Calculated properties

α-alumina, complex formed by a substitutional nitrogen impurity at the oxygen site and a substitutional fluorine impurity at the oxygen site, charge +1, spin 1/2, about C1 symmetry, nucleus: Al with 5 O at 1.87 to 1.99 Å and 1 N at 1.93 Å, 1.93 Å from the atom with the most spin
functional: DFT-HSE06
remark: the isotropic part lacks core polarization
²⁷Al isotropic hyperfine coupling constant: -14.5 MHz
b(²⁷Al) = (A<sub>∥</sub> − A<sub>iso</sub>)/2: 2.11 MHz

gas-phase reaction Al(OH)Cl2 + H2O → Al(OH)2Cl + HCl
functional: collision-limit rate theory on PW6B95-D3(BJ)//ωB97X-D3(BJ)
remark: the same calculation in ωB97M-V missed its lab check on rates; no saddle was found, and the real rate may be far lower
log10 k<sub>∞</sub> at 100 °C (upper limit, k<sub>∞</sub> in cm³ molecule⁻¹ s⁻¹): -12.3
log10 k<sub>∞</sub> at 200 °C (upper limit, k<sub>∞</sub> in cm³ molecule⁻¹ s⁻¹): -11.7
log10 k<sub>∞</sub> at 300 °C (upper limit, k<sub>∞</sub> in cm³ molecule⁻¹ s⁻¹): -11.3
log10 k<sub>∞</sub> at 400 °C (upper limit, k<sub>∞</sub> in cm³ molecule⁻¹ s⁻¹): -11.0